Calculated properties

## orthorhombic Zn3CrN4 (Pmn21)
HSE06 hybrid DFT results
formation enthalpy: -0.02 eV per atom

## monoclinic PbCu12Be5Ge6Se24 (C2)
HSE06 hybrid DFT results
calculated band gap: 0.86 eV

## hexagonal MgTiO2 (P63/mmc)
r2SCAN meta-GGA results
average volume per atom: 9.3 Å^3/atom

## enargite-type Cu3PS4
r²SCAN+rVV10 results
formation enthalpy: -0.38 eV per atom

## tetragonal Y2ZrN3 (I4/mmm)
r2SCAN meta-GGA results
net magnetization: 0.00 μ_B/atom

## orthorhombic Pd4Pt2Au3Bi (Imm2)
r²SCAN+rVV10 results
crystallographic density D_x: 16.36 g/cm^3
ΔE vs. competing phases: 32 meV per atom
cohesion energy: 4.52 eV per atom
total DOS at the Fermi energy: 0.42 per eV per atom

## monoclinic Li6AlTa24Se49 (Cm)
r²SCAN+D4 results
remark: the magnetic order is undecided
net magnetization: 0.01 μ_B/atom

## AsTe3 (P-3)
r²SCAN+rVV10 results
net magnetization: 0.00 μ_B/atom

## orthorhombic VCoP (Pnma)
r2SCAN meta-GGA results
average volume per atom: 11.4 Å^3/atom

## hexagonal CsMo3As3 (P63/m)
r2SCAN meta-GGA results
remark: the magnetic order is undecided
site magnetic moment (max.): 0.11 μ_B
magnetic polarization J: 0.04 T
absolute value of the spin polarization at E_F: 21 %
min(E_non-FM) − E_FM: 2 meV per magnetic atom

## rhombohedral TlLuO2 (R-3m)
r²SCAN+rVV10 results
compression modulus: 106 GPa

## orthorhombic CuPt2O3 (Cccm)
r2SCAN meta-GGA results
shear modulus of elasticity: 50 GPa
modulus of elasticity in tension: 138 GPa